DFT results

Crystal	System	Functional	Remark	Result
an O vacancy in amorphous In-Ga-Zn oxide (In:Ga:Zn = 1:1:2)	mean over 3 sites with 1 Ga + 2 Zn around the O site	HSE06	a learned potential made the glass; probably too shallow; leaves out levels buried in the valence band; some of its traps are shallow in r2SCAN, and may ionise in a larger cell	occupied Kohn-Sham defect level with respect to the conduction band edge, charge 0 -1.59 eV
single H trapped at an O vacancy in amorphous In–Ga–O with an In:Ga cation ratio of 2:1	average over sites	r²SCAN	a learned potential made the glass; not checked against measurements; leaves out levels buried in the valence band, so may be too shallow; some of its traps are shallow in r2SCAN, and may ionise in a larger cell	occupied Kohn-Sham defect level with respect to the conduction band edge, charge -1 -0.15 eV
interstitial hydrogen in amorphous indium gallium zinc oxide (In:Ga:Zn = 5:1:6)	average over sites	HSE06	a learned potential made the glass; not checked against measurements; leaves out levels buried in the valence band, so may be too shallow; some of its traps are shallow in r2SCAN, and may ionise in a larger cell	filled Kohn-Sham defect level relative to the conduction band minimum (charge -1, as a hydroxyl beside two trapped electrons) -0.70 eV
an O vacancy in amorphous In-Zn oxide (In:Zn = 1:2)	mean over sites	DD-PBE0	a learned potential made the glass; may be too deep; leaves out levels buried in the valence band, so may be too shallow; some of its traps are shallow in r2SCAN, and may ionise in a larger cell	occupied Kohn-Sham defect level with respect to the conduction band edge, charge 0 -1.64 eV
an O vacancy in amorphous In-Ga-Zn oxide (In:Ga:Zn = 2:3:1)	mean over sites	DD-PBE0	a learned potential made the glass; may be too deep; leaves out levels buried in the valence band, so may be too shallow; some of its traps are shallow in r2SCAN, and may ionise in a larger cell	occupied Kohn-Sham defect level with respect to the conduction band edge, charge 0 -2.43 eV
missing oxygen atom in amorphous In-Zn oxide with an In-to-Zn atomic ratio of 5:1	average over sites	HSE06 (relaxed in HSE06)	a learned potential made the glass; probably too shallow; leaves out levels buried in the valence band, so may be too shallow; some of its traps are shallow in r2SCAN, and may ionise in a larger cell	occupied Kohn-Sham defect level with respect to the conduction band edge, charge 0 -0.86 eV
hydrogen-occupied oxygen vacancy (one H) in a-In-Ga-Zn-O, metal atomic ratio In:Ga:Zn = 1:2:1	average over sites	DD-PBE0	a learned potential made the glass; not checked against measurements; leaves out levels buried in the valence band, so may be too shallow; some of its traps are shallow in r2SCAN, and may ionise in a larger cell	occupied Kohn-Sham defect level with respect to the conduction band edge, charge -1 -2.08 eV
V_OH defect (one H inside an O vacancy) in amorphous InGaZnO4	average of 4 sites, each surrounded by 3 In + 1 Ga	HSE06	a learned potential made the glass; not checked against measurements; leaves out levels buried in the valence band; some of its traps are shallow in r2SCAN, and may ionise in a larger cell	occupied Kohn-Sham defect level with respect to the conduction band edge, charge -1 -0.99 eV
H at an interstitial site in amorphous In-Zn oxide (In:Zn = 2:1 at. ratio)	average over sites	DD-PBE0	a learned potential made the glass; not checked against measurements; leaves out levels buried in the valence band, so may be too shallow; some of its traps are shallow in r2SCAN, and may ionise in a larger cell	filled Kohn-Sham defect level relative to the conduction band minimum (charge -1, as a hydroxyl beside two trapped electrons) -1.08 eV
interstitial H in amorphous In-Ga-Zn oxide (In:Ga:Zn = 1:1:4)	mean over sites	HSE06 (relaxed in HSE06)	a learned potential made the glass; not checked against measurements; leaves out levels buried in the valence band, so may be too shallow; some of its traps are shallow in r2SCAN, and may ionise in a larger cell	filled Kohn-Sham defect level relative to the conduction band minimum (charge -1, as a hydroxyl beside two trapped electrons) -0.94 eV
single H trapped at an O vacancy in amorphous Ga–Zn–O with an Ga:Zn cation ratio of 1:2	averaged over 3 sites, each with 4 Zn neighbours	HSE06	a learned potential made the glass; not checked against measurements; leaves out levels buried in the valence band; some of its traps are shallow in r2SCAN, and may ionise in a larger cell	occupied Kohn-Sham defect level with respect to the conduction band edge, charge -1 -0.77 eV
an O vacancy holding one H in amorphous In-Ga oxide (In:Ga = 1:2)	mean over sites	HISS	a learned potential made the glass; not checked against measurements; leaves out levels buried in the valence band, so may be too shallow; some of its traps are shallow in r2SCAN, and may ionise in a larger cell	occupied Kohn-Sham defect level with respect to the conduction band edge, charge -1 -1.75 eV